Formula & Case & Method & Mo-N distance in the transition state (breaking bond) [Å] & Magnitude of the transition state's imaginary frequency (rigid slab) [cm-1] & Net Bader charge on the adsorbate in the transition state [e] & Zero-point correction to the forward barrier [eV] \\
\hline
the reaction Mo((CH3)3CN)2(N(CH3)2)2* → Mo((CH3)3CN)2(N(CH3)2)* + N(CH3)2* on Mo(321) precovered with 3.0 N(CH3)2 per nm² & 1.67 nm² cell & rev-vdW-DF2 & 2.56 & 116 & -1.28 & 0.00 \\